{"compound": "L12 AuCu3 (111) surface", "space_group": "Pm-3m", "system": "t_film = 4.3 Å", "method": "PBE", "remark": "doubtful: it includes the strain energy of another functional's geometry", "surface energy [J/m²]": 0.98}
{"compound": "orthorhombic Ga3PSb2", "space_group": "Imm2", "method": "PBEsol", "remark": "doubtful: it includes the strain energy of another functional's geometry", "energy of formation [eV per atom]": -0.18}
{"compound": "monoclinic Ge2SiN4 (010) surface", "space_group": "P2_1/m", "system": "t_film = 6.1 Å", "method": "LDA", "calculated smallest direct gap [eV]": 1.264}
{"compound": "monoclinic Ge6Si (001) surface", "space_group": "C2/m", "system": "9.2 Å slab, dangling bonds saturated with H", "method": "r2SCAN+rVV10", "calculated smallest direct gap [eV]": 1.307}